{"compound": "α-phase Al2O3(0001) surface after hydroxylation, with an areal density of bridging OH of 15.3 nm⁻²", "system": "reaction O-H* + SiH(NMe2)3 → O-SiH(NMe2)2* + HNMe2 (first ligand exchange), 1.37 nm² surface cell", "method": "rev-vdW-DF2//r2SCAN+rVV10", "remark": "r2SCAN+rVV10 missed its lab check on barriers; a more strongly bound state lies off this path", "transition-state energy relative to the adsorbed state [eV]": 1.33, "E_a,overall incl. desorption (largest energy increase from any state to a later one) [eV]": 1.33}
{"compound": "polar orthorhombic (Pca21) Hf0.5Zr0.5O2 with Gd on 6.25% of the cation sites and compensating vacancies on 1.56% of the O sites", "system": "(001) film at +3% biaxial strain, one quasi-random Hf15Zr15Gd2O63 cell", "method": "DFT (LDA)", "remark": "not checked against measurements", "lattice parameter a [angstrom]": 5.369, "cell length b [angstrom]": 5.166, "unit-cell dimension along the c axis [angstrom]": 4.949}
{"compound": "amorphous Ga2O3", "system": "O atom (neighbours Ga at 1.85 Å (which has 4 O), Ga at 1.86 Å (4 O), Ga at 1.88 Å (4 O)), defect-free, quenched sample 2, 1 eV broadening, energy scale calibrated to ZnO's measured peak", "method": "r2SCAN with half a core hole", "remark": "such values missed their lab check; a learned potential made the glass", "onset energy of the oxygen K-edge NEXAFS spectrum at the 0.25 Mb level [eV]": 533.31, "E_centroid (O K-edge XAS, 528–548 eV) [eV]": 539.62, "O K-edge XAS peak position (1st of 3 peaks) [eV]": 535.7, "O K-edge absorption peak energy (2nd of 3 peaks) [eV]": 537.9, "energy of the 3rd of 3 absorption maxima at the oxygen K edge [eV]": 541.0}
{"compound": "clean Cu(111) surface", "system": "reaction SiH2I2 → SiHI2* + H* at a full inhibitor layer of butanethiol (bound by BuSH → C4H9S* + ½ H2; 6.1 per nm²), surface cell area 1.48 nm², p = 10 Pa", "method": "transition-state theory on optB88-vdW//r2SCAN+rVV10", "remark": "not checked against measurements; a higher saddle may lie on the way; an unconfirmed saddle; other bonds change too; the inhibitors move aside, over an unknown barrier; with estimated vibrations", "Arrhenius activation energy for reaction from the adsorbed state (400 °C) [eV]": 2.68, "log10 of the rate constant from the adsorbed state in s⁻¹ at 400 °C": -5.9, "log k_b (base 10, backward reaction, s⁻¹) at 400 °C": 10.5, "base-10 logarithm of the reactive sticking coefficient, 400 °C": -20.6}
{"compound": "Ar–Tl pair (neutral atoms, isolated)", "system": "lowest-lying state found, measured from the free-atom dissociation limit", "method": "scalar-relativistic r2SCAN", "remark": "not checked against measurements; lacks spin-orbit coupling, which matters here", "interatomic potential at 2.8 Å [eV]": 0.206, "interatomic potential at 3 Å [eV]": 0.065, "interatomic potential at 3.25 Å [eV]": -0.006}
{"compound": "AlCl3 adsorbed on bare monoclinic ZrO2(-111)", "system": "coverage 0.75 per nm², intact", "method": "HSE06-D3//r2SCAN+rVV10", "remark": "not checked against measurements; counts from the monomer, though the vapour can be largely dimers; at best metastable, as a reacted form is lower in r2SCAN+rVV10", "energy of adsorption, negative when adsorption is favorable [eV]": -3.73}
{"compound": "Si–O bond-breaking step in the wet etching of SiO2 (modeled by the Si(OSiH3)F2-OSiH3 cluster) by aqueous HF with acetic acid", "system": "associative mechanism, 3 additional explicit waters, preformed etchant complex at 1 mol/L", "method": "LC-ωPBE-D3(BJ)/SMD//B3LYP-D4", "remark": "this method missed its lab check; in ωB97M-V/SMD it lies below a neighboring minimum, so is no barrier from that side", "ΔG(TS2, Si–O cleavage + H transfer) vs. separated reactants at 25 °C [kJ mol⁻¹]": 41.3}
{"compound": "GaAl7N8", "space_group": "Cm", "system": "Ru on Ga's site, an ordered alloy", "method": "r2SCAN with HSE06 band edges", "remark": "a charge may not be stable", "highest thermodynamically stable charge state [e]": 3}
{"compound": "the gas-phase dissociation [NbF5]2 → NbF5 + NbF5", "method": "PBE0-D3(BJ)//ωB97X-D3(BJ)", "remark": "not checked against measurements", "dissociation energy at 0 K [eV]": 0.79}
{"compound": "alpha-Si3N4", "system": "La_Si defect, Wyckoff position 6c, coordinated by 4 N at an average distance of 1.74 Å", "method": "DFT (r2SCAN)", "remark": "this charge state isn't settled", "Bader charge of the La atom in charge state +3 [e]": 2.01, "Bader charge of the La atom in charge state +2 [e]": 2.00, "Bader charge of the La atom in charge state -1 [e]": 1.96, "Bader charge of the La atom in charge state -2 [e]": 1.59}
{"compound": "H atom transfer from adsorbed CH3 to the Si-terminated C54-TiSi2(111) surface, leaving CH2*", "method": "rev-vdW-DF2", "remark": "this method missed its lab check", "activation energy from the adsorbed reactant [eV]": 0.87}
{"compound": "prereactive complex in the gas-phase abstraction reaction of Al(CH3)2Cl with CH3 forming Al(CH3)2 and CH3Cl", "system": "spin multiplicity 2", "method": "PW6B95-D3(BJ)//ωB97X-D3(BJ)", "remark": "not checked against measurements", "ΔH(298 K) relative to separated reactants [kJ mol⁻¹]": -33.3}